DFT results

At the optB88-vdW//rev-vdW-DF2 level, the reaction SiCl4* → SiCl3* + Cl* on Si-terminated tetragonal WSi2(112) precovered with 14.5 Si per nm² (1.24 nm² cell) (remark: the same calculation in rev-vdW-DF2 missed its lab check on clean surfaces' barriers; the surface itself rearranges; the search may have missed a lower arrangement of the layer; the saddle is mainly another motion than the bond's breaking) shows a reverse activation barrier from the separately adsorbed products of 2.52 eV.
At the RPBE at r2SCAN's lattice level, the (C_{O}–v_{O}) defect complex in HfO₂ in Pca2₁, #29 (charge -2, at a 4-fold site of O, C1 symmetry) shows a mean distance from C to 4 Hf neighbours (for the defect's C) of 2.108 Å.
According to harmonic transition-state theory on RPBE//rev-vdW-DF2, the reaction Ni(CH2CHCH2)(Cp)* → Ni(Cp)* + CH2CHCH2* on Ni/Si-terminated NiSi(111) precovered with 3.5 CH3 per nm² (1.16 nm² cell) (remark: the layer rearranges into a higher form than its reference, and a lower one may exist; DFT didn't follow the whole path; may be too fast, as any rise to the separated fragments isn't counted) has a log10 of the reaction probability per collision from the gas (300 °C, if the layer doesn't block it) of -15.8.
According to DFT (r2SCAN), an In atom (bonded to 6 O; to 5 O without the defect; 2.98 Å from the defect) at an O vacancy (charge +2; the missing O was bonded to 2 In and 1 Ga; nearest metals In at 2.2 Å, Ga at 2.8 Å, In at 3.0 Å, Zn at 3.2 Å and Ga at 3.3 Å) in amorphous In-Ga-Zn-O (In:Ga:Zn = 1:3:2) (remark: such values missed their lab check, which had only other elements; a learned potential made the glass) has a quadrupole coupling C_Q of ¹¹⁵In of 333 MHz and a field-gradient asymmetry η of 0.34.
According to DD-PBE0 on HSE06 geometries, N on O's site next to interstitial Cu in alpha-Al2O3 in R-3c (charge +1, spin 1/2, about C1 symmetry, nucleus: Al with 5 O at 1.83 to 2.12 Å and 1 N at 1.88 Å, 2.8 Å from the atom with the most spin) (remark: the isotropic part lacks core polarization) has an isotropic ²⁷Al hyperfine coupling a of -7.40 MHz and an axial ²⁷Al hyperfine coupling b (A∥ = a + 2b) of 0.61 MHz.
According to hybrid DFT (HSE06), the (Cl_{O}–Fᵢ) defect complex in monoclinic ZrO₂ in P2₁/c, #14 (charge +1, spin 1/2, on the O site with 3 Zr at a mean 2.09 Å, about C1 symmetry, nucleus: Cl with 1 O at 2.21 Å, 4 Zr at 2.47 to 2.92 Å and 1 F at 2.49 Å, part of the defect, 2.21 Å from the atom with the most spin) (remark: this charge is never the stable one; the isotropic part lacks core polarization; in a test radical the isotropic part was over 25% off the all-electron value) has an isotropic ³⁵Cl hyperfine coupling a of 89.7 MHz and an axial ³⁵Cl hyperfine coupling b (A∥ = a + 2b) of 48.8 MHz.
According to DFT (r2SCAN), oxygen vacancy with incorporated hydrogen near the interface between amorphous HfO₂ and the amorphous SiO₂ beneath it (2.0 Å into the amorphous HfO2 from interface 1) (remark: one site in one model; the defect moves or rebonds away from this site; a lower structure may be missing; not checked against measurements) has a binding energy (positive if bound) relative to interstitial H 3.8 Å into the amorphous HfO2 (Fermi level at mid-gap of amorphous HfO2) of -0.31 eV.
At the r2SCAN+rVV10 level, a wurtzite AlN(0001) capacitor with short-circuited Pt(111) electrodes (8 cation planes thick, fcc Pt strained to fit the film, abrupt single-domain model, with 1/3 N removed and 1/3 O added for each outermost cation at its top interface, polarized toward the top interface, at the interface that the polarization points away from) (remark: not checked against measurements; an electrode reconstructed) shows a distance from the film's outermost cations to the electrode's first plane of 2.63 Å, a buckling of the electrode's first plane of 0.33 Å, a Bader charge of the nearer half of the electrode of 1.21 e/nm², a mean Bader charge of the film's outermost N of -1.95 e and a greatest height of the film's N beyond its outermost cations of 0.52 Å.
At the optB86b-vdW on r2SCAN geometries level, Ir diffusion by exchange with a vacancy in TiB₂ in P6/mmm, #191 (on Ti's site, paired with a vacancy of Ti) (remark: not checked against measurements; activation energies built on it missed their lab check) shows a migration barrier (within the (001) plane) of 5.54 eV, a upper bound on the migration barrier (in all three dimensions) of 8.89 eV and a top of the highest hop in which the guest moves (above the lowest guest-vacancy pair) of 4.27 eV.
At the r2SCAN+rVV10 on rev-vdW-DF2 geometries level, an ordered monolayer of the sulfonic acid C18H38O3S (R-SO3H → RSO3* + H*, R = octadecyl, H* on a surface anion) on bare (101̄0) surface of GaN (4.06 molecules per nm², 2 per cell) (remark: not checked against measurements) shows a reaction energy per molecule (from the uncoated surface and the gas, negative if favourable) of -5.25 eV.
At the r2SCAN ΔSCF on r2SCAN+rVV10 geometries level, a Zn atom (in C2H5Zn; bonded to C, and to Ge of the surface) of reacted ZnEt2 (split into C2H5Zn (on Ge) and C2H5 (on Si)) on clean p(2×2)-reconstructed Si₀.₅Ge₀.₅(100) surface with asymmetric dimers (coverage 0.82 per nm²) (remark: not checked against measurements; one random arrangement of the alloy; other products may be lower) shows a core-level Zn 2p3/2 binding-energy shift (relative to Zn bonded to 2 C in gaseous ZnEt2) of -0.95 eV, an initial-state part of the Zn 2p3/2 shift (relative to Zn bonded to 2 C in gaseous ZnEt2) of 1.15 eV and a final-state (screening) part of the Zn 2p3/2 shift (relative to Zn bonded to 2 C in gaseous ZnEt2) of -2.10 eV.
At the RPBE//r2SCAN+rVV10 level, the reaction 1/2 O2(g) → O(surface) on O-covered Ir(111) at a coverage of 5.2 O atoms/nm², starting from the clean surface (0.76 nm² cell) (remark: r2SCAN+rVV10 missed its lab check) shows a mean reaction energy (from zero up to this coverage) of -1.34 eV and a mean reaction energy (from 3.9 per nm² up to this coverage) of -1.17 eV.
At the DFT (LDA) level, gadolinium- and silicon-doped Pca2_1 Hf₀.₅Zr₀.₅O₂ with the two dopants on 6.25% and 3.12% of the cation sites respectively and 1.56% of the O sites vacant for charge compensation (stress-free, one quasi-random Zr15Hf14Gd2SiO63 cell) (remark: not checked against measurements) shows a mean optical permittivity of 5.21.
At the HSE06 on r2SCAN geometries level, a Ga atom (neighbours O at 1.84, 1.89 and 1.89 Å; H at 1.60 Å; nearest metal Zn at 2.84 Å; 1.6 Å from the defect) at an O vacancy holding one H (charge 0; as H on metal; the missing O was bonded to 2 Ga and 2 Zn; nearest metals Ga at 1.7 Å, Ga at 1.9 Å, Zn at 2.2 Å, Zn at 2.4 Å and Zn at 3.5 Å) in amorphous gallium zinc oxide with an atomic Ga:Zn ratio of 1:1 (remark: not checked against measurements; a learned potential made the glass; this method's Ga and In couplings were 30 to 70% too small in two measured radicals; the isotropic part lacks core polarization; this form is never the stable one in HSE06) shows an isotropic ⁶⁹Ga hyperfine coupling of 289 MHz, a principal ⁶⁹Ga hyperfine value (smallest in size) of 275 MHz, a principal ⁶⁹Ga hyperfine value (middle in size) of 276 MHz and a principal ⁶⁹Ga hyperfine value (largest in size) of 317 MHz.
According to harmonic transition-state theory on RPBE//rev-vdW-DF2, the reaction SiHCl3* → SiHCl2* + Cl* on Si-terminated IrSi(011) (axes b < a < c) precovered with 2.5 CH2CHCH2 per nm² (1.57 nm² cell) (remark: the barrier may be too high, as the path starts above the reactants' lowest state; the layer rearranges into a higher form than its reference, and a lower one may exist; the saddle is mainly another motion than the bond's breaking; further bonds break past the saddle) has a log10 of the backward rate constant in s⁻¹ (300 °C, per site at unit coverages) of 1.1 and a log10 of the reaction probability per collision from the gas (300 °C, if the layer doesn't block it) of -17.2.
According to r2SCAN+rVV10//rev-vdW-DF2, solid Zn(C18H24N3)2 (C18H24N3 has SMILES CC(C)(C)c1cccc([N-]c2cccc(C(C)(C)C)n2)n1) (molecular crystal, space group P21, 4 formula units per primitive cell) (remark: the same calculation in rev-vdW-DF2 missed its lab check on differences between like compounds) has a static sublimation energy (no vibrations) of 198.1 kJ/mol and a sublimation enthalpy at 298 K (estimated as the static energy minus 2RT) of 193.1 kJ/mol.
According to r2SCAN+rVV10, Sn 3-atom cluster on dimerized Si(100)-(2×1) carrying a single H on every dimer atom (lowest flat-lying form) has a shortest Sn-Sn distance within the cluster of 2.82 Å, a shortest distance to a surface H atom of 2.94 Å, a net Bader charge on the cluster of 0.08 e, a net Hirshfeld spin moment on the cluster of 2.0 μB and an adhesion energy against the free cluster frozen in this shape (positive if bound) of 0.33 eV.
According to r2SCAN+rVV10, Ta(NtBu)(NEt2)3 adsorbed on bare rutile SnO2(110) (coverage 0.58 per nm², intact) (remark: the gap nearly closes, so it's sensitive to the cell and method) has a net Bader charge on the adsorbate of 1.09 e, a vacuum level shift on adsorption of -2.19 eV and a magnitude of the adsorbate's Hirshfeld spin moment of 1.09 μB.
At the DFT-PBEsol level, the band of the Si-O stretch of OH bonded to Si (mixed with the bend of OH bonded to Si; motion of the slab's own bonds; the higher in wavenumber of 2 such; one mode per cell) at the reacting site after the step O-H* + SiCl4 → O-SiCl3* + HCl on amorphous SiO2 with 4.1 OH per nm² (1.5 nm² cell) (remark: one small patch, and a learned potential made the glass; another conformer than in r2SCAN+rVV10; the product may have lower forms) shows a mean length of the stretching bonds of 1.638 Å.
At the r2SCAN+rVV10 level, the band of the bend of OH bonded to three Ti (4 modes per cell) at the reacting site after the step O-H* + MoO2Cl2 → O-MoO2Cl* + HCl on TiN(111):O (full layer at next-N sites) with H on 1 in 3 O (0.9 nm² cell) (remark: not checked against measurements; an idealized termination; the product may have lower forms) shows an infrared intensity (per cell, field normal to the surface) of 16 km/mol.
According to ωB97X-D3(BJ), the gas-phase reaction Rh(hfac)(CO) + CH₃CH₂I → Rh(C₂H₅)(hfac)I(CO) (hfac: hexafluoroacetylacetonate) has a C-I distance (broken bond, in the product) of 3.39 Å, a C-I Mayer bond order (broken bond, in the product) of 0.02, a Rh-C distance (new bond in the product) of 2.04 Å, a Rh-C Mayer bond order (new bond in the product) of 1.04, a Rh-I distance (new bond in the product) of 2.56 Å and a Rh-I Mayer bond order (new bond in the product) of 1.08.
At the rev-vdW-DF2 level, the reaction Si(CH3)3(OC(CH3)(CHC(CH3)(O)))* → acac* + Si(CH3)3* on Cu(111) (acac: acetylacetonate) (remark: this method missed its lab check) shows an activation barrier from the adsorbed reactant of 1.54 eV and an energy of the transition state relative to the gas-phase reactant of 0.50 eV.
At the hybrid DFT (HSE06) level, vanadium (V, which isn't a vacancy) on Si's site in Si2N2O in Cmc21 (charge -1, spin 1, about C1 symmetry) shows a net spin on all the N atoms of 0.09 electrons, a net spin on all the O atoms of 0.03 electrons, a net spin on all the Si atoms of 0.05 electrons and a net spin on all the V atoms of 1.83 electrons.
At the DFT (r2SCAN) level, a Ga atom (with a share of the trapped electrons; neighbours O at 1.84, 1.86 and 1.95 Å; nearest metal Ga at 2.41 Å; 2.73 Å from the defect) at interstitial H (charge -1; as a hydroxyl; nearest metals Ga at 2.3 Å, Zn at 2.6 Å, Zn at 2.7 Å, Ga at 2.7 Å and Ga at 3.4 Å) in amorphous gallium zinc oxide with an atomic Ga:Zn ratio of 1:5 (remark: a learned potential made the glass; metals trap two of the electrons, and in HSE06 such forms are almost never as stable as charge +1) shows a gain of s electrons in the atom's sphere (relative to the same atom without the defect) of 0.10.